Computed values

[DFT-PBE] rock-salt NbN (remark: doubtful: it includes the strain energy of another functional's geometry): energy relative to wurtzite = -204.0 meV per atom
[DFT-PBEsol] zinc-blende GaN (space group F-43m) (remark: doubtful: it includes the strain energy of another functional's geometry): energy relative to wurtzite = 6.00 meV per atom
[WC] hexagonal CdS (space group P-6m2, hexagonal) (remark: doubtful: it includes the strain energy of another functional's geometry): energy relative to wurtzite = 288.9 meV per atom
[PW91] WN (space group F-43m) (remark: doubtful: it includes the strain energy of another functional's geometry): energy relative to wurtzite = 268.6 meV per atom
[PET-OMat-S (machine-learned potential)] BP (space group P63/mmc): energy relative to wurtzite = 1222 meV per atom
[PBE+D3(BJ)] hexagonal ZnO (space group P63/mmc, hexagonal): energy relative to wurtzite = 264.8 meV per atom
[WC] hexagonal InN (space group P63/mmc, hexagonal) (remark: doubtful: it includes the strain energy of another functional's geometry): energy relative to wurtzite = 339.1 meV per atom
[DFT (r2SCAN)] BN (space group P-6m2) (remark: doubtful: it includes the strain energy of another functional's geometry): energy relative to wurtzite = 2696 meV per atom
[PBE+D3(BJ)] cubic CdTe (remark: doubtful: it includes the strain energy of another functional's geometry): energy relative to wurtzite = -4.34 meV per atom
[DFT (r2SCAN)] layered hexagonal AlN: energy relative to wurtzite = 111.1 meV per atom
[PET-OMat-S (machine-learned potential)] rock-salt CuI (remark: doubtful: it includes the strain energy of another functional's geometry): energy relative to wurtzite = 223.3 meV per atom
[DFT (LDA)] 15R-ZnS (remark: doubtful: it includes the strain energy of another functional's geometry): energy relative to wurtzite = -2.34 meV per atom
[DFT (r2SCAN)] cubic CuCl (space group Fm-3m, cubic) (remark: doubtful: it includes the strain energy of another functional's geometry): energy relative to wurtzite = 110.1 meV per atom
[MACE-MPA-0 (machine-learned potential)] B3 MgO: energy relative to wurtzite = 25.72 meV per atom
[LDA (VWN)] cubic AlP (remark: doubtful: it includes the strain energy of another functional's geometry): energy relative to wurtzite = -3.72 meV per atom